Computed values

formula	symmetry	case	theory	remark	defect formation enthalpy ΔHf [eV]
Sn2GeSi	P3m1, no. 156	neutral H interstitial (H_{i}), biaxially strained by -0.75% in the (0001) plane, supercell of 36 atoms, pure-element chemical potentials	PET-MAD-S 1.6 (machine-learned potential)	-	0.89
InGa3Al2N6	P3m1, no. 156	neutral missing Ga atom (VGa) (site 2 of 3), 36-atom simulation cell, with respect to the elemental phases	DFT-PBE	-	6.91
WMoSe4	Pmmn	neutral Mo-on-W antisite, 24-atom cell, from the pure elements	PET-OMat-S (machine-learned potential)	doubtful: it includes the strain energy of another functional's geometry	-0.40
LiNbO2	P6_3/mmc, no. 194	neutral Li on the Nb site (LiNb), 32-atom simulation cell, with respect to the elemental phases	DFT (r2SCAN)	-	2.18
TiNbAl6	Cmmm	neutral Nb-on-Ti antisite, 48-atom cell, from the pure elements	DFT-PBE	-	-0.11
WMoTe4	P-6m2, no. 187	neutral missing Te atom (VTe) (next to 3 Mo), 24-atom simulation cell, with respect to the elemental phases	DFT (LDA)	doubtful: it includes the strain energy of another functional's geometry	3.24
MoTi	Pm-3m, no. 221	neutral Ti on the Mo site (TiMo), Mo-rich limit, 32-atom supercell	DFT-PBEsol	-	0.13
full-Heusler LiPd2Ge	-	neutral Li on the Pd site (LiPd), 32-atom simulation cell, with respect to the elemental phases	PET-OMAD-S (machine-learned potential)	-	0.26
ScVSi2S2	P4mm, no. 99	neutral missing vanadium atom (Va_{V}), 24-atom simulation cell, with respect to the elemental phases	DFT-PBE	-	2.03
Nb2W3	I4/mmm, no. 139	neutral missing W atom (VW) (next to 8 W), W-rich limit, 25-atom supercell	DFT (LDA)	doubtful: it includes the strain energy of another functional's geometry	4.94
InGaS3	R32, no. 155	neutral S self-interstitial (S_{i}), 30-atom simulation cell, with respect to the elemental phases	DFT-PBE	-	1.38
Sn2PtS4Se2	P-3m1, no. 164	neutral missing Pt atom (VPt), 36-atom simulation cell, with respect to the elemental phases	DFT (LDA)	doubtful: it includes the strain energy of another functional's geometry	3.86
TaNb3Se8	P2/m, no. 10	neutral missing Se atom (VSe) (site 3 of 4), 24-atom simulation cell, with respect to the elemental phases	DFT-PBEsol	-	3.32
SnGe3Te4	Cm, no. 8	neutral missing Sn atom (VSn), 32-atom simulation cell, with respect to the elemental phases	DFT (LDA)	doubtful: it includes the strain energy of another functional's geometry	0.93
Mg2Cd3Hg3Se8	P222	neutral Hg vacancy (site 1 of 2), 32-atom cell, from the pure elements	DFT (r2SCAN)	doubtful: it includes the strain energy of another functional's geometry	2.93
MoSi2-type FeAl2	I4/mmm, no. 139	neutral O interstitial (O_{i}), 27-atom simulation cell, with respect to the elemental phases	MS2	doubtful: it includes the strain energy of another functional's geometry	-0.68
CuPt-ordered In2PAs	R3m	neutral H interstitial, 28-atom cell, from the pure elements	PBE+D3	doubtful: it includes the strain energy of another functional's geometry	1.33
Cu2InGaTe4	I-4	neutral In vacancy, 32-atom cell, from the pure elements	PET-OMAD-S (machine-learned potential)	-	1.68
rock-salt LaSb	Fm-3m	neutral Sb interstitial, 32-atom cell, La-rich	DFT (LDA)	-	5.44
gamma-GaSe	-	neutral missing Se atom (VSe) (site 1 of 2), Ga-rich limit, 28-atom supercell	MACE-MPA-0+D3(BJ) (machine-learned potential)	-	1.44
SiGe	Ama2	neutral Ge vacancy (next to 3 Ge and 1 Si), 32-atom cell, Ge-rich	DFT-PBEsol	doubtful	2.44
Sb6Se2Te7	C2/m, no. 12	neutral Sb self-interstitial (Sb_{i}), 30-atom simulation cell, with respect to the elemental phases	r²SCAN+D4	doubtful: it includes the strain energy of another functional's geometry	1.80
LiBr	I4/mmm, no. 139	neutral Li on the Br site (LiBr), Br-rich chemical potentials, 32 atoms per supercell, biaxial ε∥ = +2% in (001)	DFT (LDA)	doubtful: it includes the strain energy of another functional's geometry	8.45
InAlO3	P63/mmc	neutral In interstitial, 30-atom cell, from the pure elements	PET-OMat-S+D3(BJ) (machine-learned potential)	-	6.35
CoFe	P2_1/m, no. 11	neutral missing Fe atom (VFe), Fe-rich limit, 32-atom supercell	MACE-MPA-0 (machine-learned potential)	-	1.81
B19′ NiTi	-	neutral missing Ti atom (VTi), Ti-rich chemical potentials, 24 atoms per supercell, biaxial ε∥ = -1.5% in (010)	PET-OMat-S (machine-learned potential)	-	2.73
MgInAlO4	Imma, no. 74	neutral missing Mg atom (VMg), 28-atom simulation cell, with respect to the elemental phases	SevenNet-l3i5 (machine-learned potential)	-	7.97
SnSe2	-	neutral missing Se atom (VSe) in a sheet, Sn-rich limit, 36-atom supercell	DFT-PBE	-	0.59
SrHfSb2Te2	P4mm	neutral Hf-on-Sb antisite, 24-atom cell, from the pure elements	PET-OMat-S (machine-learned potential)	-	-0.03
HgZnSSe	R3m, no. 160	neutral missing Hg atom (VHg), 28-atom simulation cell, with respect to the elemental phases	rev-vdW-DF2	doubtful: it includes the strain energy of another functional's geometry	1.86
Sr2PtAgAs2	P-6m2	neutral Pt vacancy, 24-atom cell, from the pure elements	DFT-PBE	doubtful: it includes the strain energy of another functional's geometry	0.92
In2AsSb	P-4m2, no. 115	neutral missing Sb atom (VSb), 32-atom simulation cell, with respect to the elemental phases	DFT-PBEsol	doubtful: it includes the strain energy of another functional's geometry	2.35